bare α-quartz SiO2(0001) surface, dangling bonds closed by siloxane bridges, band of the rock of CH3 bonded to Si (the highest in wavenumber of 3 such; 3 modes per cell) at the reacting site after the step SiMe3(NMe2) → SiMe3* + NMe2*, A_cell = 1.4 nm²
functional: DFT (PBEsol)
remark: not checked against measurements; the product may have lower forms; rough, from few k-points
IR band intensity per simulation cell (sum over both field directions parallel to the surface): 360 km/mol